{"formula": "GeNiV", "sg": "P2₁/m, No. 11", "case": "(010)-oriented surface, film thickness 8.1 Å", "xc": "HSEsol+SOC", "computed bandgap [eV]": 0.0}
{"formula": "Co₂FeNi", "sg": "P3m1, No. 156", "case": "Cr_Fe center (next to 9 Fe and 3 Ni), 11.1% Cr-doped", "xc": "DFT-r2SCAN", "remark": "doubtful", "density of states within about 0.4 eV of the Fermi energy [states/eV per atom]": 0.792, "spin polarization around the Fermi energy [%]": -61.40, "total spin magnetic moment of the cell [μ_B]": 56.63, "largest atomic spin magnetic moment [μ_B]": 2.884}
{"formula": "Ta4FePt", "sg": "P4/mcc", "xc": "DFT-HSE06", "density of states within about 0.4 eV of the Fermi energy [states/eV per atom]": 0.650}
{"formula": "Ni₂Ti₃W", "sg": "P4/mmm, No. 123", "case": "(101)-oriented surface, film thickness 11.7 Å", "xc": "r2SCAN+rVV10", "surface energy σ [J/m^2]": 2.9}
{"formula": "AgPPd₅", "sg": "P4/mmm, No. 123", "case": "Hg_Ag center, 1 of 4 replaced", "xc": "r2SCAN+SOC", "density of states within about 0.4 eV of the Fermi energy [states/eV per atom]": 0.464}
{"formula": "AsBiNa₆", "sg": "P6̄m2, No. 187", "case": "(112̄0)-oriented surface, film thickness 7.9 Å", "xc": "DFT-HSE06", "computed bandgap [eV]": 0.2}
{"formula": "Ca2HgBr6", "sg": "C2/m", "case": "neutral Hg interstitial, 27-atom cell, from the pure elements", "xc": "HSE06+D3(BJ)", "remark": "doubtful: it includes the strain energy of another functional's geometry", "defect formation enthalpy ΔH_f [eV]": 0.8}
{"formula": "RhW", "sg": "P4/mmm, No. 123", "case": "(101)-oriented surface, film thickness 11.2 Å", "xc": "DFT (LDA)", "density of states within about 0.2 eV of the Fermi energy [states/eV per atom]": 0.786}
{"formula": "NiSi2", "sg": "Fm-3m", "case": "(311) surface, 14.6 Å film", "measured": "NiSi2 (Fm-3m): work function = 5.03 eV", "xc": "r2SCAN+rVV10", "work function [eV]": 5.0}
{"formula": "Al₅TiW₂", "sg": "P4/mmm, No. 123", "case": "Al_W× center (next to 12 Al), 32-atom simulation cell", "xc": "optB86b-vdW", "density of states within about 0.4 eV of the Fermi energy [states/eV per atom]": 0.542}
{"formula": "chalcopyrite cadmium silicon phosphide", "case": "Cu_Si center, 1 of 10 replaced", "xc": "SCAN+rVV10", "remark": "doubtful: the moment doesn't fit the electron count, so bands are partly filled on this k-mesh", "total spin magnetic moment of the cell [μ_B]": 0.750, "largest atomic spin magnetic moment [μ_B]": 0.116}
{"formula": "Nb2RuAl3", "sg": "P63/mmc", "xc": "LDA (VWN)", "remark": "doubtful: the average over energy may be far from the value at the Fermi level itself, and can even change the other way", "density of states within about 0.4 eV of the Fermi energy [states/eV per atom]": 0.672}
{"formula": "Sn2Se3Te", "sg": "Pm", "xc": "r2SCAN+D3(BJ)", "average volume per atom [Å³ per atom]": 28}
{"formula": "ScTiNi4Al2", "sg": "P4/mmm", "case": "Ta substituting for Ti, 1 in 4", "xc": "DFT-r2SCAN", "substitution energy [eV]": 0.6}
{"formula": "Al₂CuIr", "sg": "Fm3̄m, No. 225", "case": "Vac_Al× center, 32-atom simulation cell", "xc": "DFT-HSE06", "density of states within about 0.4 eV of the Fermi energy [states/eV per atom]": 0.297}
{"formula": "CaGe₂IrMn", "sg": "I4̄m2, No. 119", "case": "(100)-oriented surface, film thickness 6.0 Å", "xc": "r2SCAN+rVV10", "surface energy σ [J/m^2]": 1.6}
{"formula": "As₂F₁₂Zn", "sg": "P1̄, No. 2", "case": "two-dimensional structure, 1 monolayer", "xc": "PET-MAD-S 1.6+D3(BJ) (machine-learned potential)", "cleavage energy E_cl [J/m^2]": 0.2}
{"formula": "Ba₂CaS₄Sr", "sg": "P2/m, No. 10", "case": "As_S center (next to 3 Ba, 1 Ca and 2 Sr), 1 of 16 replaced", "xc": "BEEF-vdW", "remark": "doubtful: differences from other cells or methods may come from unequal k-meshes, smearings or other settings", "largest atomic spin magnetic moment [μ_B]": 0.319}
{"formula": "CoNi₂Si₄Ti₂", "sg": "P3m1, No. 156", "case": "Ni_Co× center, vs. pure elements, 36 atoms/cell", "xc": "DFT-PBEsol", "defect formation enthalpy ΔH_f [eV]": -0.1}
{"formula": "Co₇Ge₂Si₂", "sg": "P6̄m2, No. 187", "case": "Geᵢ× center, 33-atom simulation cell", "xc": "DFT-r2SCAN", "density of states within about 0.4 eV of the Fermi energy [states/eV per atom]": 0.611, "spin polarization around the Fermi energy [%]": -31.22, "largest atomic spin magnetic moment [μ_B]": 1.590}
{"formula": "K2HSBr", "sg": "P21/m", "xc": "DFT-r2SCAN", "average volume per atom [Å³ per atom]": 28}
{"formula": "NSc₂TiZn", "sg": "P4/mmm, No. 123", "case": "Vac_N× center, 30-atom simulation cell", "xc": "DFT-PBEsol", "density of states within about 0.4 eV of the Fermi energy [states/eV per atom]": 0.686}
{"formula": "NiPRh", "sg": "P4/nmm, No. 129", "case": "(100)-oriented surface, film thickness 6.9 Å", "xc": "r2SCAN+rVV10", "surface energy σ [J/m^2]": 2.2}
{"formula": "AlCa₂CrF₁₀", "sg": "P1̄, No. 2", "xc": "MS0", "computed bandgap [eV]": 3.6}
{"formula": "Te₄Tl₄Zr", "sg": "C2/m, No. 12", "case": "(110)-oriented surface, film thickness 16.2 Å", "xc": "r2SCAN+rVV10", "electron affinity [eV]": 3.7}
{"formula": "AlGa4P2As3", "sg": "Cm", "xc": "DFT-r2SCAN", "ρ [g/cm3]": 4.526, "mean nearest-neighbour distance [angstrom]": 2.397, "a [angstrom]": 20.51, "length of lattice vector b [angstrom]": 3.949, "lattice parameter c [angstrom]": 5.578, "∠(a, c) of the conventional cell [°]": 105.8}
{"formula": "AuCu3Al2", "sg": "I41/amd", "case": "(001) surface, 11.5 Å film", "xc": "DFT-HSE06", "remark": "doubtful: it includes the strain energy of another functional's geometry", "surface energy σ [J/m^2]": 1.7}
{"formula": "Fe4Co3", "sg": "I4/mmm", "case": "(100) surface, 5.6 Å film", "xc": "DFT-PBEsol", "density of states within about 0.2 eV of the Fermi energy [states/eV per atom]": 0.853, "spin polarization around the Fermi energy [%]": -50.16, "largest atomic spin magnetic moment [μ_B]": 2.932}
{"formula": "Co₄Ni₅", "sg": "I4/mmm, No. 139", "case": "(100)-oriented surface, film thickness 3.7 Å", "xc": "DFT (LDA)", "total magnetic moment per atom [Bohr magnetons per atom]": 1.2}
{"formula": "Co2Al3Ga", "sg": "Pn-3m", "xc": "DFT-PBEsol", "average volume per atom [Å³ per atom]": 15}
{"formula": "HgMg₂Se₅Zn₂", "sg": "I4̄m2, No. 119", "case": "I_Se center (next to 4 Mg), 1 of 25 replaced", "xc": "DFT-r2SCAN", "a [angstrom]": 4.172, "lattice parameter c [angstrom]": 29.84, "average of the 4 shortest interatomic distances from the doping site [angstrom]": 2.928, "change in cell volume per atom [%]": 2.212}
{"formula": "CTe₂Y₄", "sg": "C2/m, No. 12", "case": "(001)-oriented surface, film thickness 21.8 Å", "xc": "r2SCAN+SOC", "work function [eV]": 2.7}